Computed values

bcc Mo(110)/rhombohedral Bi2Se3(0001) was studied in r²SCAN+rVV10 with HSE06 band edges (remark: this method failed a lab check: a barrier's change between two metals on one substrate), where its p-type Schottky barrier height equals 0.841 eV.
Within r²SCAN+rVV10, a film of Ag(001) on AlF3(10−10) (remark: this method failed a lab check: a work of adhesion's change between two substrates) is found to have a W_sep of 0.220 J/m2, a work of adhesion Wad (at most 2γ_metal) of 0.220 J/m2 and a contact angle of 146 degrees.
Within r²SCAN, Ag2GaInTe4 in No. 82 is found to have a compression modulus of 44 GPa.
R-3m KDyS2(10-14) on I-42d CuInSe2(110) was studied in r²SCAN+rVV10, where its W_sep equals 0.567 J/m2, its smallest cross-interface atomic separation equals 2.30 angstrom and its interfacial dipole energy equals -1.39 eV.
cubic RhSi(110) on top of tetragonal AlInAs2(112) [zincblende (110)] was studied in r²SCAN+rVV10, where its smallest cross-interface atomic separation equals 2.32 angstrom and its interfacial dipole energy equals 0.550 eV.
Within r²SCAN+rVV10 with HSE06 band edges, an orthorhombic InPO4(011)/hexagonal GaN(11-20) heterostructure is found to have a VBM of InPO4 relative to GaN of -2.13 eV and a CBM of InPO4 relative to GaN of -0.799 eV.
AlCOSc in No. 186 was studied in r²SCAN, where its calculated density equals 3.58 g/cc, its signed distance to the hull of all other phases (positive above) equals -36 meV/atom and its cohesive energy (E_coh) equals 6.45 eV atom⁻¹.
Within r²SCAN+rVV10 with HSE06 band edges, tetragonal CrO2(100)/hexagonal CdSe(10-10) (remark: this method failed a lab check: a barrier's change between two metals on one substrate) is found to have an n-type Schottky barrier height of 1.27 eV and a p-type Schottky barrier height of 0.184 eV.
Within HSE06 + SOC, the GaSb/In0.875Al0.125As0.9375Sb0.0625 heterojunction, (001) orientation, at the in-plane lattice constant of GaSb is found to have a CBM of In0.875Al0.125As0.9375Sb0.0625 relative to GaSb of -0.734 eV, a VBM of GaSb relative to In0.875Al0.125As0.9375Sb0.0625 of 0.543 eV, a theoretical band gap of GaSb of 0.589 eV and a theoretical band gap of In0.875Al0.125As0.9375Sb0.0625 of 0.398 eV.
Within r²SCAN+rVV10, rhombohedral InSe(0001) on top of cubic BAs(111)B is found to have a W_sep of 0.234 J/m2 and a smallest cross-interface atomic separation of 3.63 angstrom.
Within r²SCAN+rVV10 with HSE06 band edges, P42/mnm MgF2(110) on P42/nmc HfO2(100) is found to have a VBM of MgF2 relative to HfO2 of -2.95 eV and a CBM of MgF2 relative to HfO2 of 0.378 eV.
Within r²SCAN, Zr6CuO in P-1 is found to have a magnetic moment of 0.00 Bohr magnetons per atom.
Within r²SCAN+rVV10, cubic CsBr(110) on top of cubic BaSnO3(110), fit 4 is found to have a W_sep of 0.481 J/m2, a smallest cross-interface atomic separation of 2.87 angstrom and an interfacial dipole energy of -1.16 eV.
fcc Au(111) on top of monoclinic Cu2SiSe3(010) was studied in r²SCAN+rVV10, where its smallest cross-interface atomic separation equals 2.33 angstrom and its interfacial dipole energy equals 0.288 eV.
P-3m1 MgAl2C2(0001) on P21/c SrNb2O6(101) was studied in r²SCAN+rVV10 with HSE06 band edges, where its VBM of MgAl2C2 relative to SrNb2O6 equals 3.84 eV and its CBM of MgAl2C2 relative to SrNb2O6 equals 1.86 eV.
Within r²SCAN+rVV10, rhombohedral NaInS2(10-11) on top of hexagonal MoSe2(0001) is found to have a W_sep of 0.285 J/m2, a smallest cross-interface atomic separation of 3.01 angstrom and an interfacial dipole energy of -0.311 eV.
Pnma SrCO3(001) on P63/mmc InGaO3(0001) was studied in r²SCAN+rVV10, where its W_sep equals 0.899 J/m2, its smallest cross-interface atomic separation equals 1.96 angstrom and its interfacial dipole energy equals -2.10 eV.
P-6m2 InSe(0001) on P63/mmc InGaO3(0001) was studied in r²SCAN+rVV10 with HSE06 band edges, where its VBM of InSe relative to InGaO3 equals 2.11 eV and its CBM of InSe relative to InGaO3 equals -0.0835 eV.
Fm-3m Pt(111) on C2/c LiTa3O8(110) was studied in r²SCAN+rVV10 (remark: this method failed a lab check: work of separation), where its W_sep equals 0.641 J/m2.
Within r²SCAN+rVV10, Pbcn CaNb2O6(010) on Fd-3m Si(110) is found to have a W_sep of 1.52 J/m2, a smallest cross-interface atomic separation of 1.69 angstrom and an interfacial dipole energy of -0.734 eV.
Within r²SCAN+rVV10 with HSE06 band edges, a rhombohedral CuRhO2(01-12)/cubic C(111) heterostructure is found to have a VBM of CuRhO2 relative to C of 0.398 eV and a CBM of CuRhO2 relative to C of -2.62 eV.
fcc Al(100) on top of cubic MnSe(100) was studied in r²SCAN+rVV10, where its smallest cross-interface atomic separation equals 2.68 angstrom and its interfacial dipole energy equals 0.597 eV.
the InxGa1−xSb (x = 0.8125)/InAs1−xSbx (x = 0.75) heterojunction, (001) orientation, at the in-plane lattice constant of In0.8125Ga0.1875Sb was studied in HSE06 + SOC (remark: a layer has next to no gap), where its CBM of InAs0.25Sb0.75 relative to In0.8125Ga0.1875Sb equals -0.254 eV, its VBM of In0.8125Ga0.1875Sb relative to InAs0.25Sb0.75 equals 0.0775 eV, its theoretical band gap of In0.8125Ga0.1875Sb equals 0.0865 eV and its theoretical band gap of InAs0.25Sb0.75 equals -0.0905 eV.
CoZn3 in No. 194 was studied in r²SCAN, where its maximum local magnetic moment equals 1.50 μ_B, its Js equals 0.00 T, its Fermi-level spin polarization magnitude equals 0.00 % and its energy of the lowest non-ferromagnetic order relative to the ferromagnetic state equals -67 meV per magnetic atom.